We ran DFT-PBEsol on Sr2SSe (R-3m) (remark: without LO-TO splitting) and found that its highest phonon wavenumber at q = 0 (without LO–TO splitting) is 208 cm-1.